TaPd5Si (P4/mmm) by PBEsol => lowest Γ-point phonon frequency excluding acoustic modes (imaginary reported as negative) 106.7 cm^-1
TiZnIn2 (P4/mmm) by r²SCAN => lowest Γ-point phonon frequency excluding acoustic modes (imaginary reported as negative) 98.57 cm^-1
NbCo₄Ge₃ (I4/mmm) by PET-OMat-S (machine-learned potential) => lowest Γ-point phonon frequency excluding acoustic modes (imaginary reported as negative) 92.78 cm^-1
Ag₅Cu₄Ge₂Sb (P3m1) by PET-OMat-S (machine-learned potential) => lowest Γ-point phonon frequency excluding acoustic modes (imaginary reported as negative) 23.65 cm^-1
ZnHfO₃ (R-3c) by MACE-MPA-0 (machine-learned potential) => lowest Γ-point phonon frequency excluding acoustic modes (imaginary reported as negative) 42.55 cm^-1
Ni₃CoInBi (P-6m2) by HSE06 => lowest Γ-point phonon frequency excluding acoustic modes (imaginary reported as negative) 41.04 cm^-1
NaUSe₄ (R-3m) by r²SCAN => lowest Γ-point phonon frequency excluding acoustic modes (imaginary reported as negative) 47.31 cm^-1
Co₂PtTiSi₂ (P-4m2) by PBEsol => lowest Γ-point phonon frequency excluding acoustic modes (imaginary reported as negative) -68.59 cm^-1
MnGe₄S₅ (I4) by PET-OMat-S (machine-learned potential) (remark: not the ground state) => lowest Γ-point phonon frequency excluding acoustic modes (imaginary reported as negative) 59.62 cm^-1
Sn₆NO (R-3) by PBEsol => lowest Γ-point phonon frequency excluding acoustic modes (imaginary reported as negative) -174.1 cm^-1
Ba4Sr3MgSn4 (Pm) by PET-OMat-S (machine-learned potential) => lowest Γ-point phonon frequency excluding acoustic modes (imaginary reported as negative) 44.26 cm^-1
AgPdSn (F-43m) by LDA => lowest Γ-point phonon frequency excluding acoustic modes (imaginary reported as negative) 136.8 cm^-1
SrCaNi₂O₄ (I4/mmm) by PET-OMat-S (machine-learned potential) => lowest Γ-point phonon frequency excluding acoustic modes (imaginary reported as negative) -134.1 cm^-1
TaRu2Al2Ge (I4/mmm) by PBEsol => lowest Γ-point phonon frequency excluding acoustic modes (imaginary reported as negative) 67.03 cm^-1
Ca₂TiSnO₆ (Fm-3m) by MACE-MPA-0 (machine-learned potential) => lowest Γ-point phonon frequency excluding acoustic modes (imaginary reported as negative) -222.3 cm^-1
K₂CdPb (Cmcm) by PBEsol => lowest Γ-point phonon frequency excluding acoustic modes (imaginary reported as negative) 39.01 cm^-1
Zr₂Nb₂Si₃ (C2/m) by PBEsol => lowest Γ-point phonon frequency excluding acoustic modes (imaginary reported as negative) 133.1 cm^-1
CuAuSn₆ (R-3) by PBEsol => lowest Γ-point phonon frequency excluding acoustic modes (imaginary reported as negative) 33.90 cm^-1
VNbO4 (P21/m) by PET-OMat-S (machine-learned potential) => lowest Γ-point phonon frequency excluding acoustic modes (imaginary reported as negative) 37.48 cm^-1
Ta₆MoW₄Ni (Imm2) by MACE-MPA-0 (machine-learned potential) => lowest Γ-point phonon frequency excluding acoustic modes (imaginary reported as negative) 96.46 cm^-1
ZrHf₂TaSi₄ (Pmmm) by PET-OMAD-S (machine-learned potential) => lowest Γ-point phonon frequency excluding acoustic modes (imaginary reported as negative) -75.40 cm^-1
CsZn₄P₂As (P4/mmm) by LDA => lowest Γ-point phonon frequency excluding acoustic modes (imaginary reported as negative) 38.78 cm^-1
Ga₄P₃As (R3m) by r²SCAN => lowest Γ-point phonon frequency excluding acoustic modes (imaginary reported as negative) 60.47 cm^-1, average ε∞ 9.803, n_avg (long-wavelength limit, mean over directions) 3.131
Mg₂Sc₆O (Fm-3m) by MACE-MPA-0 (machine-learned potential) => lowest Γ-point phonon frequency excluding acoustic modes (imaginary reported as negative) 73.74 cm^-1
V2CrMn (P4/mmm) by HSE06 => lowest Γ-point phonon frequency excluding acoustic modes (imaginary reported as negative) 215.0 cm^-1
AgAl₂Te₄ (P-42m) by LDA => lowest Γ-point phonon frequency excluding acoustic modes (imaginary reported as negative) 50.24 cm^-1
CaLaAg₂Pb₂ (P-3m1) by MACE-MPA-0 (machine-learned potential) => lowest Γ-point phonon frequency excluding acoustic modes (imaginary reported as negative) -41.29 cm^-1
Tl₂RbAsF₆ (Fm-3m) by PET-MAD-S 1.6 (machine-learned potential) => lowest Γ-point phonon frequency excluding acoustic modes (imaginary reported as negative) -131.1 cm^-1
PdNi₇ (P-6m2) by MACE-MPA-0 (machine-learned potential) => lowest Γ-point phonon frequency excluding acoustic modes (imaginary reported as negative) 107.3 cm^-1
CaLa₂IrO₆ (R-3) by PBEsol => lowest Γ-point phonon frequency excluding acoustic modes (imaginary reported as negative) 102.9 cm^-1
Rb₂PdO₂ (Immm) by r²SCAN => lowest Γ-point phonon frequency excluding acoustic modes (imaginary reported as negative) 66.55 cm^-1
TiRu₂Ni (P4/mmm) by MACE-MPA-0 (machine-learned potential) => lowest Γ-point phonon frequency excluding acoustic modes (imaginary reported as negative) 97.79 cm^-1